When a complex of Cd substituting for Ga and In substituting for Ga in wurtzite GaN in P63mc (charge +1, spin 1, about C1 symmetry, nucleus: Ga with 4 N at 1.93 to 1.95 Å, 5.19 Å from the atom with the most spin) is calculated with PBEsol on HSE06 geometries, the ⁶⁹Ga quadrupolar coupling constant C_Q is 8.81 MHz and the net unpaired spin inside the atomic Voronoi polyhedron is 0.002 electrons.